## Li2HfCl6 [#162]
HSE06+D3 results
theoretical minimum direct band gap: 5.34 eV
density: 3.62 g/cm3

## NiHf3S6 [#146]
hybrid DFT (HSE06) results
theoretical minimum direct band gap: 1.51 eV
theoretical E_g (with SOC): 1.19 eV